First-principles data

HSE06 + spin-orbit coupling predicts that CB electrons in CdSnSbAs (Cc) has a Seebeck coefficient (1e+18 cm⁻³ doping, 300 K) of -77 μV K⁻¹ and a Seebeck coefficient (1e+19 cm⁻³ doping, 300 K) of -33 μV K⁻¹. r²SCAN + spin-orbit coupling gives holes in the valence band of MoSeS (P-6m2) (remark: The undoped crystal's own electrons and holes change the coefficient by 10 μV/K or more up to 10¹⁸ per cm³ at 600 K and up to 10¹⁹ at 900 K, and the second set's often at heavier doping and lower temperature too. Those values hang on the gap, and on giving electrons and holes the same relaxation time. r2SCAN usually makes a gap too narrow. HSE06 gives these bands a gap of 0.97 eV) a Seebeck coefficient (1e+18 cm⁻³ doping, 300 K) of 481 μV K⁻¹, a Seebeck coefficient (1e+19 cm⁻³ doping, 300 K) of 288 μV K⁻¹, a Seebeck coefficient (1e+20 cm⁻³ doping, 300 K) of 137 μV K⁻¹ and a Seebeck coefficient (1e+21 cm⁻³ doping, 300 K) of 41 μV K⁻¹.